Calculated properties

| Formula | Symmetry | Theory | Calculated minimum direct band gap [eV] |
|---|---|---|---|
| LiBiF4 | I41/a | HSE06 | 6.541 |